First-principles data

formula; case; functional; remark; result
amorphous SiO₂ surface at a coverage of 4.1 OH per nm²; "N atom (in C7H11HfN; bonded to 2 C and Hf; accepting an H bond from O) of the adsorbed product of the step O-H* + O-Hf(C5H5)(NMe2)2* → (O)2Hf(C5H5)(NMe2)* + HNMe2 (earlier: HfCp(NMe2)3 binds at O-H and loses NMe2 as HNMe2), 0.69 nm⁻² coverage"; HSE06 ΔSCF on r2SCAN+rVV10 geometries; "not checked against measurements; one small patch, and a learned potential made the glass; the surface is metastable, as it has a lower form; the product may have lower forms"; N 1s CLS referenced to N bonded to 2 C and Hf in free CpHf(NMe2)3, average of 3 like atoms 1.07 eV
bare Cu(100); "N atom (in NH2; bonded to 2 H, and to 2 Cu of the surface; one of 2 alike) of the adsorbed product of the step N2H4 → NH2* + NH2* (N2H4 dissociates at its N-N bond), coverage 0.99 per nm²"; r2SCAN ΔSCF on r2SCAN+rVV10 geometries; "not checked against measurements; the product may have lower forms"; "N 1s binding energy shift with respect to N bound to 2 H and another N in gaseous N₂H₄ (adsorbate-free surface's work function added) -3.76 eV; initial-state term of ΔEB(N 1s) relative to N bonded to 2 H and N in gaseous N₂H₄ (adsorbate-free work function φ added to the surface EB) 0.24 eV; final-state contribution ΔE_final to the N 1s BE shift from N bonded to 2 H and N in gaseous N₂H₄ (vacuum-referenced by adding the adsorbate-free surface's work function) -4.00 eV"
β-Si3N4(0001) with 6.0 NH2 and 6.0 NH per nm²; "N atom (in Cl3H5HfN3Ti; bonded to 2 H, Ti and Hf) of the adsorbed product of the step Hf-N-H* + TiCl4 → Hf-N-TiCl3* + HCl (earlier: HfCl4 binds at N-H and loses Cl as HCl, then NH3 replaces the grafted group's Cl with NH2, releasing HCl (three times)), coverage 0.67 per nm²"; HSE06 ΔSCF on r2SCAN+rVV10 geometries; "not checked against measurements; the product may have lower forms"; XPS chemical shift of N 1s vs. N bonded to 3 H in NH₃(g) -3.92 eV
F-terminated amorphous HfO₂ (6.7 F nm⁻²); "N atom (bonded to 3 H, and to Hf of the surface; donating an H bond to F) of intact adsorbed NH3, 0.84 nm⁻² coverage"; r2SCAN ΔSCF on r2SCAN+rVV10 geometries; "not checked against measurements; one small patch, and a learned potential made the glass; the surface is metastable, as it has a lower form; a bond of the surface opens"; "XPS chemical shift of N 1s vs. N bonded to 3 H in NH₃(g) 0.87 eV; initial-state contribution to the N 1s core-level shift relative to N bonded to 3 H in gas-phase NH₃ 2.47 eV; final-state component ΔE_final of the N 1s shift from N bonded to 3 H in NH₃ gas -1.60 eV"